Calculated properties

TaMoSe4 [Cm] was studied in DFT-PBE, where its density of states at the Fermi level equals 0.534 states/eV per atom.